Calculated properties

r2SCAN+rVV10 predicts that Au2SrGeSe4 (I222, No. 23) has a net magnetic moment of 0.0 μB per atom.

HSE gives Ag2SrGeS4 (I222, No. 23) a net magnetic moment of 0.0 μB per atom.